Simulation summary

formula  space group  system  functional  remark  result
Co6AgIr  P-6m2  superlattice with 1/1 periodicity  PBEsol  doubtful: it includes the strain energy of another functional's geometry  formation energy 0.17 eV/atom
CsSnClI2  P4/mmm  -  r²SCAN  -  formation energy -1.32 eV/atom
Zr2TaTiSi4  Pm  1 + 1 superlattice  PBEsol  -  calculated band gap 0.00 eV
ordered Hg0.5Zn0.5Se0.5S0.5  R3m  superlattice with 1/1 periodicity  PBE  doubtful  shear modulus (Hill average) 18.52 GPa; Young's modulus (Hill average) 49.55 GPa; elastic constant C11 74.33 GPa; elastic constant C12 35.21 GPa; elastic constant C13 35.65 GPa; elastic constant C33 100.7 GPa
HfSTe  -  2D sheet, two monolayers in the same orientation, sulfur above sulfur  LDA  -  density of states within about 0.2 eV of the Fermi level 0.244 states/eV per atom
ordered MgTe0.5Se0.5  P4/nmm  superlattice with 2/2 periodicity  HSE06@PBE  -  calculated band gap 1.63 eV
ordered W0.5Mo0.5SeS  P-6m2  superlattice with 4/4 periodicity  PET-OMat-S+D3(BJ) (machine-learned potential)  -  bulk modulus 58 GPa
CoNiSi2Ge2  P4mm  superlattice with 1/1 periodicity  PBEsol  -  density of states within about 0.4 eV of the Fermi level 0.260 states/eV per atom